Computed values

211 MAX phase Ta₂AlC, r2SCAN structure | LAK | mean Fermi velocity: 7.37 ×10⁵ m/s
La₃Ga (Pm3̄m, #221), r2SCAN structure | LAK (remark: the lattice has imaginary phonons at 295 K in one or more functionals) | mean Fermi velocity: 4.09 ×10⁵ m/s
Pt₃Bi₂S₂ (I2₁3, #199), r2SCAN structure | HSE | mean Fermi velocity: 7.71 ×10⁵ m/s
Hf₂InC MAX phase, r2SCAN structure | GGA-PBEsol | mean Fermi velocity: 6.80 ×10⁵ m/s